First-principles data

According to DFT (r2SCAN), ZrGe2SiO8 [Cmmm] has a unit cell dimension a of 6.203 Å, a unit-cell parameter b of 6.420 Å, a c of 5.907 Å, a crystal density of 5.542 g/cc, a mean nearest-neighbour distance of 1.863 Å and a minimum atomic pair distance r_min of 1.768 Å.